According to PBEsol, bismuth oxytelluride (Bi2O2Te) [I4/mmm, No. 139] (remark: doubtful: it relaxed to a cell whose proportions differ from the given one's by over 8%) has a DOS within ~0.4 eV of E_F of 0.083 states/eV per atom.
According to r2SCAN, Cr2Mo6Zr3Hf [R3m, No. 160] has a DOS within ~0.4 eV of E_F of 0.625 states/eV per atom, an ω_max(Γ) of the simulation cell of 328.9 cm^-1 and a ΔE_mix vs. R-3m Hf2Mo3Cr and R-3m Zr2Mo3Cr of -0.027 meV/atom.
At the r2SCAN level, NbMg5O6 [C2/m, No. 12] (remark: doubtful: a missing or small moment may come from starting with too little spin, or none) shows a DOS within ~0.4 eV of E_F of 0.571 states/eV per atom.
At the LDA level, In3Zn3Pt2PdZr3 [Imm2, No. 44] shows a DOS within ~0.4 eV of E_F of 0.383 states/eV per atom.
At the AM05 level, Mn3VNb2 [P4/mmm, No. 123] shows a DOS within ~0.4 eV of E_F of 0.582 states/eV per atom.
At the rev-vdW-DF2 level, Ti2TaNbGe4As4 [I4mm] shows a DOS within ~0.4 eV of E_F of 0.312 states/eV per atom.
According to PBEsol, GaPtY2 [Amm2, No. 38] has a DOS within ~0.4 eV of E_F of 0.774 states/eV per atom and an ω_max(Γ) of the simulation cell of 197.9 cm^-1.
According to TPSS, Sn3Ni4Cu2Sb3 [R32, No. 155] has a DOS within ~0.4 eV of E_F of 0.429 states/eV per atom.
At the HSE06 level, CdBa4 [P-1, No. 2] shows a DOS within ~0.4 eV of E_F of 1.095 states/eV per atom and an ω_max(Γ) of the simulation cell of 83.81 cm^-1.
At the r2SCAN+D3(BJ)-ATM level, Au4SrCa [C2/m, No. 12] shows a DOS within ~0.4 eV of E_F of 0.317 states/eV per atom.
At the HSE06 level, In3Pd3Pt3Sc2Zr [Imm2, No. 44] (+1% equibiaxial strain in (100)) shows a DOS within ~0.4 eV of E_F of 0.406 states/eV per atom, a strain energy of 2.443 meV/atom and a direction-averaged in-plane stress σ_ip (positive for tension) of 2.160 GPa.
According to r2SCAN+D3(BJ), Zr3TaSi4Te4 [I4mm] has a DOS within ~0.4 eV of E_F of 0.272 states/eV per atom and an ω_max(Γ) of the simulation cell of 368.4 cm^-1.